Simulation summary

A Zn atom (neighbours O at 1.94, 1.94 and 2.01 Å; H at 1.70 Å; nearest metal In at 2.97 Å; 1.7 Å from the defect) at interstitial H (charge -1; as H on metal; nearest metals Zn at 1.7 Å, Zn at 1.8 Å, In at 2.4 Å, In at 3.2 Å and Ga at 3.2 Å) in amorphous In-Ga-Zn oxide (In:Ga:Zn = 4:2:3) was studied in r2SCAN ΔSCF (remark: not checked against measurements; a learned potential made the glass; usually not the lowest form at this charge; includes a lasting rearrangement of the glass; without the cell's charged background, about 0.2 eV higher per unit of positive charge), where its Zn 2p core-level binding energy shift relative to the Zn average in the defect-free film equals 0.15 eV. Within r2SCAN ΔSCF, a Zn atom (neighbours O at 1.88, 1.98 and 2.06 Å; H at 1.71 Å; nearest metal Ga at 2.81 Å; 1.71 Å from the defect) at an O vacancy holding one H (charge +1; as H on metal; the missing O was bonded to 1 Ga and 2 Zn; nearest metals Zn at 1.9 Å, Zn at 2.1 Å, Ga at 2.1 Å, Zn at 2.8 Å and In at 3.3 Å) in amorphous InGaZnO4 (remark: not checked against measurements; a learned potential made the glass; includes a lasting rearrangement of the glass; without the cell's charged background, about 0.2 eV higher per unit of positive charge) is found to have a Zn 2p core-level binding energy shift relative to the Zn average in the defect-free film of 0.39 eV. A Zn atom (neighbours O at 1.85, 1.98 and 2.03 Å; H at 1.69 Å; nearest metal Zn at 2.83 Å; 1.69 Å from the defect) at an O vacancy holding two H (charge +2; as one H on metal and a hydroxyl; the missing O was bonded to 2 In and 2 Zn; nearest metals Zn at 2.0 Å, In at 2.1 Å, In at 2.6 Å, Zn at 3.0 Å and Zn at 3.0 Å) in amorphous InZnO_x (In/Zn = 1/2) was studied in HSE06 ΔSCF on r2SCAN geometries (remark: not checked against measurements; a learned potential made the glass; without the cell's charged background, about 0.2 eV higher per unit of positive charge), where its Zn 2p core-level binding energy shift relative to the Zn average in the defect-free film equals 0.37 eV. Within LAK ΔSCF on r2SCAN geometries, a Zn atom (neighbours O at 1.93, 1.94 and 2.02 Å; H at 1.65 Å; nearest metal Zn at 2.99 Å; 1.65 Å from the defect) at an O vacancy holding one H (charge -1; as H on metal; the missing O was bonded to 1 Ga and 2 Zn; nearest metals Zn at 2.0 Å, Zn at 2.0 Å, Ga at 2.1 Å, In at 2.6 Å and Ga at 3.3 Å) in amorphous multicomponent oxide with In, Ga and Zn cations in a mole ratio of 5:1:3 (remark: not checked against measurements; a learned potential made the glass; metals trap two of the electrons, and in HSE06 such forms are almost never as stable as charge +1; without the cell's charged background, about 0.2 eV higher per unit of positive charge) is found to have a Zn 2p core-level binding energy shift relative to the Zn average in the defect-free film of 0.13 eV. Within LAK ΔSCF on r2SCAN geometries, the metal atom (of those within 4 Å) whose 1s level changes most at interstitial H (charge +1) in amorphous InZnO_x (In/Zn = 1/3) (remark: not checked against measurements; a learned potential made the glass; without the cell's charged background, about 0.2 eV higher per unit of positive charge; some sites include a lasting rearrangement of the glass) is found to have a Zn 2p ⟨ΔE_b⟩ over 15 Zn sites (zero at the mean Zn binding energy of the film without defects) of 0.20 eV, a minimum Zn 2p core-level binding-energy shift over 15 Zn sites (relative to the Zn mean in the defect-free film) of -0.37 eV and a highest Zn 2p core-level shift among 15 Zn sites, relative to the mean Zn 2p binding energy of the defect-free film of 0.97 eV. Within LAK ΔSCF on r2SCAN geometries, a Zn atom (neighbours O at 1.85, 1.87 and 1.97 Å; nearest metal Zn at 2.98 Å; 2.33 Å from the defect) at an O vacancy (charge +2; the missing O was bonded to 2 In and 2 Zn; nearest metals Zn at 2.3 Å, In at 2.5 Å, In at 2.7 Å, Zn at 3.1 Å and Zn at 3.2 Å) in amorphous InZnO_x (In/Zn = 1/1) (remark: not checked against measurements; a learned potential made the glass; without the cell's charged background, about 0.2 eV higher per unit of positive charge) is found to have a Zn 2p core-level binding energy shift relative to the Zn average in the defect-free film of 0.87 eV. The metal atom (of those within 4 Å) whose 1s level changes most at interstitial H (charge +1) in amorphous multicomponent oxide with In, Ga and Zn cations in a mole ratio of 2:2:1 was studied in HSE06 ΔSCF on r2SCAN geometries (remark: not checked against measurements; a learned potential made the glass; without the cell's charged background, about 0.2 eV higher per unit of positive charge; some sites include a lasting rearrangement of the glass), where its highest Zn 2p core-level shift among 10 Zn sites, relative to the mean Zn 2p binding energy of the defect-free film equals 0.72 eV. Within r2SCAN ΔSCF, a Zn atom (with a share of the trapped electrons; neighbours O at 1.94, 2.02 and 2.17 Å; nearest metal In at 2.63 Å; 2.33 Å from the defect) at interstitial H (charge -1; as a hydroxyl; nearest metals Zn at 2.3 Å, Zn at 2.4 Å, In at 2.5 Å, Zn at 2.8 Å and Zn at 3.1 Å) in amorphous In-Ga-Zn oxide (In:Ga:Zn = 1:1:2) (remark: not checked against measurements; a learned potential made the glass; metals trap two of the electrons, and in HSE06 such forms are almost never as stable as charge +1; without the cell's charged background, about 0.2 eV higher per unit of positive charge) is found to have a Zn 2p core-level binding energy shift relative to the Zn average in the defect-free film of 0.07 eV. A Zn atom (neighbours O at 1.91, 1.96, 1.97 and 2.11 Å; nearest metal Ga at 3.07 Å; 3.98 Å from the defect) at an O vacancy (charge +2; the missing O was bonded to 2 In, 1 Ga and 1 Zn; nearest metals Ga at 2.1 Å, In at 2.3 Å, Zn at 2.5 Å, In at 2.7 Å and Ga at 3.6 Å) in amorphous multicomponent oxide with In, Ga and Zn cations in a mole ratio of 1:3:2 was studied in r2SCAN ΔSCF (remark: not checked against measurements; a learned potential made the glass; includes a lasting rearrangement of the glass; without the cell's charged background, about 0.2 eV higher per unit of positive charge), where its Zn 2p core-level binding energy shift relative to the Zn average in the defect-free film equals -0.02 eV. A Zn atom (with a share of the trapped electrons; neighbours O at 2.01 and 2.02 Å; nearest metal In at 2.87 Å; 1.52 Å from the defect) at an O vacancy (charge 0; the missing O was bonded to 2 In, 1 Ga and 1 Zn; nearest metals Zn at 1.5 Å, In at 1.9 Å, Ga at 2.5 Å, In at 2.6 Å and Zn at 3.1 Å) in amorphous multicomponent oxide with In, Ga and Zn cations in a mole ratio of 2:1:2 was studied in r2SCAN ΔSCF (remark: not checked against measurements; a learned potential made the glass), where its Zn 2p core-level binding energy shift relative to the Zn average in the defect-free film equals 0.34 eV. The metal atom (of those within 4 Å) whose 1s level changes most at an O vacancy (charge +2) in amorphous Ga-Zn oxide (Ga:Zn = 2:1) was studied in HSE06 ΔSCF on r2SCAN geometries (remark: not checked against measurements; a learned potential made the glass; without the cell's charged background, about 0.2 eV higher per unit of positive charge; some sites include a lasting rearrangement of the glass), where its Zn 2p ⟨ΔE_b⟩ over 4 Zn sites (zero at the mean Zn binding energy of the film without defects) equals 0.23 eV, its minimum Zn 2p core-level binding-energy shift over 4 Zn sites (relative to the Zn mean in the defect-free film) equals -0.46 eV and its highest Zn 2p core-level shift among 4 Zn sites, relative to the mean Zn 2p binding energy of the defect-free film equals 0.65 eV. A Zn atom (neighbours O at 1.84, 1.87 and 1.92 Å; nearest metal Zn at 2.89 Å; 2.66 Å from the defect) at an O vacancy (charge +2; the missing O was bonded to 3 In and 2 Zn; nearest metals In at 2.5 Å, In at 2.5 Å, Zn at 2.5 Å, In at 2.6 Å and Zn at 2.7 Å) in amorphous InZnO_x (In/Zn = 1/5) was studied in r2SCAN ΔSCF (remark: not checked against measurements; a learned potential made the glass; without the cell's charged background, about 0.2 eV higher per unit of positive charge), where its Zn 2p core-level binding energy shift relative to the Zn average in the defect-free film equals 0.62 eV.